First-principles data

ωB97X-D3(BJ) gives gaseous RuH(OC6H5)(cymene) (cymene: p-cymene) a μ_tot of 4.49 D.
ωB97X-D3(BJ) predicts that gaseous MoClI4 has a μ_tot of 0.85 D.